Within PBEsol, Al7MgBa2 (P-4m2) is found to have a Voigt–Reuss–Hill shear modulus of 38.15 GPa, a VRH-averaged elastic modulus E of 91.98 GPa, a second-order elastic constant C11 of 93.00 GPa, a second-order elastic constant C12 of 22.87 GPa, a second-order elastic constant C13 of 34.79 GPa and a second-order elastic constant C33 of 99.55 GPa. Within r2SCAN, Zn3Pd2Mg (P6/mmm) is found to have a density of electronic states g(E) within roughly 0.2 eV on either side of the Fermi level of 0.304 states/eV per atom, a direction-averaged Drude plasma frequency of 6.494 eV, a Drude ħω_p (ab-plane component) of 5.412 eV, a ħω_p,c of 8.243 eV, a (ρλ)_avg over directions of 11.31 10⁻¹⁶ Ω m² and a ρλ perpendicular to the c-axis of 14.53 10⁻¹⁶ Ω m². SnGeP2 (I-42d) was studied in WC, where its calculated VBM–CBM gap equals 0.00 eV. Nb2S (P4/nmm) (+1% uniaxial strain along [110]) was studied in GFN1-xTB (tight binding) (remark: doubtful: it relaxed to a cell whose proportions differ from the given one's by over 8%; without LO-TO splitting), where its highest Γ-point phonon frequency equals 244 1/cm. Within PBEsol, Zn6AgPt (P-6m2) is found to have a cell volume per atom of 14.1 Å³/atom. Li2RbCsS2 (P4mm) was studied in PBEsol, where its calculated smallest direct gap equals 2.891 eV. Zn2BeCdS4 (R3m) was studied in mTASK, where its harmonic mean of the directional hole effective masses equals 0.647 m₀. Within r2SCAN, Ba2SbBr (P4/mmm) is found to have a heat of formation of -1.80 eV atom⁻¹.